Computed values

compound	symmetry	theory	formation energy [eV per atom]
Sc2FeYO6	Pnma	r2SCAN+U	-3.3
NiBaO2	P4/nmm	r2SCAN+U	-2.0
YAuRu2O6	Aea2	r2SCAN	-1.6
TiHfAg2O5	P1	r2SCAN	-2.4